When CsSrI3 [Pm-3m] is calculated with r2SCAN meta-GGA, the formation energy per atom is -1.88 eV per atom.
We ran r2SCAN meta-GGA on rhombohedral Zr-Nb compound ZrNb7 [R-3m, no. 166] and found that its formation energy per atom is 0.04 eV per atom.
We ran r2SCAN+rVV10 on trigonal MgCd(OH)4 [P-3m1, no. 164] and found that its formation energy per atom is -1.52 eV per atom.
When monoclinic AlICl4 [C2, no. 5] is calculated with rev-vdW-DF2, the formation energy per atom is -1.15 eV per atom.